First-principles data

Formula, Case, Functional, Remark, tin–oxygen separation along the bond to the leaving group [Å], tin–fluorine separation along the forming bond [Å], Bond angle between the attacking and departing groups [deg]
TS1 for Sn-O cleavage of Sn(OH)F2-OSn(OH)3 (SnO2 cluster model) by HF + H3O⁺ in aqueous solution, "3 further explicit waters, etchant at 1 mol/L, its parts already together, a path on which the metal first binds the new group; at this point: Sn-F forms and H transfer", B3LYP-D4/C-PCM, the vibrations don't confirm a saddle, 2.120, 3.362, 91